Cu(hfac)2 adsorbed on Cu(111), hfac: hexafluoroacetylacetonate by rev-vdW-DF2 → shortest bond between an Cu atom of the adsorbate and an Cu atom of the surface 2.41 Å, shortest O-Cu distance (adsorbate O, surface Cu) 2.12 Å, largest Cu-O bond length inside the adsorbate 2.23 Å, largest O-C bond length inside the adsorbate 1.28 Å, longest C-C bond length in the adsorbate 1.55 Å, largest C-F bond length inside the adsorbate 1.36 Å
Cu(CH3CH(CH2)NC(CH3)NCH(CH3)CH3) adsorbed on Al-terminated θ-CuAl2(001) by rev-vdW-DF2 → shortest bond between an Cu atom of the adsorbate and an Cu atom of the surface 2.32 Å, shortest Cu-Al distance (adsorbate Cu, surface Al) 2.54 Å, shortest C-Al distance (adsorbate C, surface Al) 2.03 Å, shortest N-Al distance (adsorbate N, surface Al) 1.96 Å, longest C-C bond length in the adsorbate 1.53 Å, largest C-N bond length inside the adsorbate 1.49 Å